Simulation summary

When RbAuSe2O8 in P-1 is calculated with r²SCAN+D4 (remark: doubtful: it includes the strain energy of another functional's geometry), the E$_{form}$ is -0.80 eV/atom.
We ran PET-OMat-S (machine-learned potential) on Bi$_3$Cd$_3$In$_3$S$_2$Se in Cm, no. 8 (remark: without LO-TO splitting) and found that its maximum zone-center phonon frequency (no LO-TO splitting) is 244 cm⁻¹.
When C$_3$Mg$_2$N$_6$Zn in C2/m, no. 12 (at 8 GPa) is calculated with HSE06, the calculated bandgap energy is 4.38 eV.
When Al$_5$AsN$_2$P$_2$ in I$\bar{4}$m2, no. 119 (at 3 GPa) is calculated with r²SCAN+D4, the calculated E$_g$^dir is 2.111 eV.
We ran MGGAC on InScYZn in F$\bar{4}$3m, no. 216 and found that its DOS within ~0.2 eV of E$_F$ is 0.625 states/eV per atom and its mean Fermi speed is 3.597 10⁵ m/s.
When Cs2BaCaZnSe4 in Cm (+3% biaxial strain in the (010) plane, other dimensions held) is calculated with r2SCAN, the average ε$_∞$ is 3.948 and the long-wavelength refractive index n$_∞$ averaged over polarisation directions is 1.987.
When SrAgZn in Imm2 is calculated with HSE06, the calculated bandgap energy is 0.00 eV.
When CaNNi$_2$Si$_2$ in I4/mmm, no. 139 is calculated with r2SCAN, the crystallographic density D$_x$ is 4.626 g/cm3, the nearest-neighbor distance averaged over all atoms is 2.045 Å, the lattice parameter a is 3.681 Å, the unit-cell parameter c is 12.06 Å and the average Ni-site bond length (4 nearest neighbors) is 2.250 Å.
We ran HSEsol on BInNP in R3m, no. 160 and found that its calculated bandgap energy is 0.90 eV.
When Zn2STe in P3m1 (+2.4% biaxial strain in the (11-20) plane) is calculated with PET-OMat-S (machine-learned potential), the average volume per atom is 25.5 Å³ per atom.
We ran PET-OMAD-S (machine-learned potential) on Cu$_2$Sn$_3$ in P$\bar{3}$m1, no. 164 and found that its wavenumber of the lowest-lying optical phonon at the Brillouin zone centre (negative if imaginary) is 60.68 cm⁻¹.
When Ba$_4$SeTe$_3$ in Cmmm, no. 65 is calculated with HISS, the calculated E$_g$^dir is 2.499 eV.
When HgMg$_3$O$_4$ in Cmmm, no. 65 is calculated with r2SCAN, the crystallographic density D$_x$ is 6.525 g/cm3, the nearest-neighbor distance averaged over all atoms is 2.138 Å, the lattice parameter a is 6.297 Å, the b is 8.804 Å, the unit-cell parameter c is 3.098 Å and the average O-site bond length (6 nearest neighbors) is 2.210 Å.
We ran PET-OMAD-S (machine-learned potential) on Ge$_2$LaSi$_3$ in Imm2, no. 44 and found that its polycrystalline transverse sound velocity is 3.009 km s⁻¹ and its Debye temperature (elastic) is 374.4 K.
We ran PET-OMAD-S (machine-learned potential) on Al$_2$CaP$_2$ in R$\bar{3}$m, no. 166 (remark: without LO-TO splitting) and found that its maximum zone-center phonon frequency (no LO-TO splitting) is 421 cm⁻¹.
When Ba$_2$CaO$_3$ in C2/c, no. 15 ([001]–[010] shear strain: +1.2%) is calculated with r2SCAN, the low-frequency dielectric constant is 22.4.